Formula	System	Method	Remark	E(modified film + released H2O) − E(bare film + consumed HF), per pair of charges added to the faces [eV]
slab model of the orthorhombic Pca21 ZrO2 (001) surface (free-standing, 6 cation layers)	polar axis: c, positive face: 2 F⁻ added per cell, negative face: 2 × (O → F) per cell, cell area: 27 Å², face labels: by as-cut polarization	LDA on r²SCAN+rVV10 geometries	not checked against measurements; the film left that phase as it relaxed, and what it became depends on the search; rough, as the bare film leaves this phase	-3.419